a neutral K atom interacting with a neutral Hf atom in vacuum (state: lowest found, energy reference: free atoms) was studied in scalar-relativistic ωB97M-V (remark: not checked against measurements), where its interaction energy at a separation of 0.7 Å equals 586.5 eV, its interaction energy at a separation of 0.8 Å equals 357.8 eV and its interaction energy at a separation of 0.9 Å equals 223.6 eV. an isolated pair of neutral Cr and Pt atoms (lowest electronic state found, relative to the separate atoms) was studied in scalar-relativistic CCSD(T) (remark: not checked against measurements), where its interaction energy at a separation of 0.35 Å equals 6883.8 eV, its interaction energy at a separation of 0.4 Å equals 4678.8 eV, its interaction energy at a separation of 0.45 Å equals 3277.0 eV, its interaction energy at a separation of 0.5 Å equals 2361.9 eV, its interaction energy at a separation of 0.6 Å equals 1292.4 eV and its interaction energy at a separation of 0.7 Å equals 716.0 eV. Within scalar-relativistic Hartree-Fock, a neutral Be atom interacting with a neutral Zr atom in vacuum (state: lowest found, energy reference: free atoms) (remark: not checked against measurements) is found to have an interaction energy at a separation of 0.1 Å of 10967.2 eV, an interaction energy at a separation of 0.125 Å of 7567.9 eV, an interaction energy at a separation of 0.15 Å of 5468.4 eV, an interaction energy at a separation of 0.2 Å of 3177.8 eV, an interaction energy at a separation of 0.25 Å of 2061.6 eV and an interaction energy at a separation of 0.3 Å of 1423.8 eV. a neutral Zn atom interacting with a neutral Pt atom in vacuum (state: lowest found, energy reference: free atoms) was studied in scalar-relativistic r2SCAN (remark: not checked against measurements; lacks spin-orbit coupling, which matters here), where its interaction energy at a separation of 1.6 Å equals 8.710 eV, its interaction energy at a separation of 1.8 Å equals 1.628 eV, its interaction energy at a separation of 2 Å equals -0.931 eV and its interaction energy at a separation of 2.2 Å equals -1.599 eV.